Randomly distributed O interstitials in tungsten disilicide in I4/mmm, No. 139 (12.2 for every 100 atomic sites of the perfect crystal) was studied in PBEsol, where its typical distance from O to the nearest O equals 2.96 Å, its typical distance from O to the nearest W equals 2.10 Å, its typical distance from O to the nearest Si equals 1.78 Å, its typical distance from W to the nearest W equals 3.09 Å, its typical distance from W to the nearest Si equals 2.51 Å and its typical distance from Si to the nearest Si equals 2.55 Å.
Within PBEsol, randomly placed interstitial O atoms in Al3Sc in Pm-3m (12.0 per 100 lattice sites) is found to have a typical distance from O to the nearest O of 2.94 Å, a typical distance from O to the nearest Sc of 2.12 Å, a typical distance from O to the nearest Al of 1.83 Å, a typical distance from Sc to the nearest Sc of 4.03 Å, a typical distance from Sc to the nearest Al of 2.85 Å and a typical distance from Al to the nearest Al of 2.84 Å.
Randomly distributed O interstitials in molybdenum in Im-3m, No. 229 (12.0 for every 100 atomic sites of the perfect crystal) was studied in PBEsol, where its typical distance from O to the nearest O equals 3.16 Å, its typical distance from O to the nearest Mo equals 2.00 Å and its typical distance from Mo to the nearest Mo equals 2.59 Å.
Within PBEsol, randomly placed interstitial O atoms in TaSi2 in P6222 (5.8 per 100 lattice sites) (remark: the interstitials may not be on their most stable site) is found to have a typical distance from O to the nearest O of 3.69 Å, a typical distance from O to the nearest Ta of 2.07 Å, a typical distance from O to the nearest Si of 1.69 Å, a typical distance from Ta to the nearest Ta of 3.22 Å, a typical distance from Ta to the nearest Si of 2.59 Å and a typical distance from Si to the nearest Si of 2.54 Å.
Randomly placed interstitial O atoms in RuAl in Pm-3m (2.8 per 100 lattice sites) was studied in PBEsol, where its typical distance from O to the nearest O equals 5.46 Å, its typical distance from O to the nearest Al equals 1.82 Å, its typical distance from O to the nearest Ru equals 2.14 Å, its typical distance from Al to the nearest Al equals 2.95 Å, its typical distance from Al to the nearest Ru equals 2.56 Å and its typical distance from Ru to the nearest Ru equals 2.95 Å.